{"compound": "regular Hf atom (as a self-trapping site) near the interface of amorphous HfO2 on amorphous InGaZn4O7", "system": "3.4 Å from interface 2 in a-HfO2, coordinated by 6 O", "method": "TASK", "remark": "one site in one model; shallow levels aren't counted", "charge state stable throughout the band gap of amorphous InGaZn4O7 [e]": 0.00}